Computed values

crystal & symmetry & case & theory & result & measured \\
\hline
CrTaO₄ & Cmmm & -3% isotropic strain within the (001) plane & GGA-PBE & a-axis length 6.324 angstrom; b lattice parameter 6.441 angstrom; unit-cell edge length c 3.134 angstrom; volumetric mass density 7.725 g cm⁻³; mean NN distance 1.954 angstrom; shortest bond length from Ta to its first coordination sphere 1.948 angstrom & - \\
ordered Sr₀.₅Ca₀.₅O & R3̄m & at 6 GPa & GGA-PBE & a-axis length 3.476 angstrom; unit-cell edge length c 17.09 angstrom; volumetric mass density 4.448 g cm⁻³; mean NN distance 2.437 angstrom; shortest bond length from Sr to its first coordination sphere 2.511 angstrom; longest Sr bond length in the first coordination shell 2.511 angstrom & - \\
Co3PtPd8Ni4 & R3m & at 4 GPa & GGA-PBEsol & a-axis length 2.645 angstrom; unit-cell edge length c 101.2 angstrom; volumetric mass density 11.85 g cm⁻³; mean NN distance 2.534 angstrom; shortest bond length from Pd to its first coordination sphere 2.551 angstrom; longest Pd bond length in the first coordination shell 2.780 angstrom & - \\
GaAlNAs & P3m1 & +1.2% [112̄0] uniaxial strain & GGA-PBEsol & a-axis length 3.517 angstrom; unit-cell edge length c 5.974 angstrom; volumetric mass density 4.776 g cm⁻³; mean NN distance 2.081 angstrom; shortest bond length from Ga to its first coordination sphere 1.969 angstrom; longest Ga bond length in the first coordination shell 1.969 angstrom & - \\
WSnSe4 & P-6m2 & - & rev-vdW-DF2 & a-axis length 3.508 angstrom; unit-cell edge length c 13.00 angstrom; volumetric mass density 7.411 g cm⁻³; mean NN distance 2.658 angstrom; shortest bond length from Se to its first coordination sphere 2.591 angstrom; longest Se bond length in the first coordination shell 2.725 angstrom & - \\
Cd₃AsBi & Cmme & - & GGA-PBE & a-axis length 8.262 angstrom; b lattice parameter 10.35 angstrom; unit-cell edge length c 6.982 angstrom; volumetric mass density 6.912 g cm⁻³; mean NN distance 2.830 angstrom & - \\
η2-AlCu & - & -0.8% [100] uniaxial strain & GGA-PBEsol & a-axis length 11.88 angstrom; b lattice parameter 4.076 angstrom; unit-cell edge length c 6.845 angstrom; volumetric mass density 5.504 g cm⁻³; mean NN distance 2.447 angstrom; shortest bond length from Cu to its first coordination sphere 2.375 angstrom & unstrained AlCu (η, C2/m): density = 5.31 g/cm³ \\
γ-TiCu & - & -2% [001] uniaxial strain & GGA-PBE & a-axis length 3.151 angstrom; unit-cell edge length c 5.803 angstrom; volumetric mass density 6.421 g cm⁻³; mean NN distance 2.609 angstrom; shortest bond length from Ti to its first coordination sphere 2.638 angstrom; longest Ti bond length in the first coordination shell 3.151 angstrom & unstrained TiCu (amorphous): density = 6.25 g/cm³; unstrained TiCu (γ, B11, P4/nmm): a = 3.107, c = 5.919 Å \\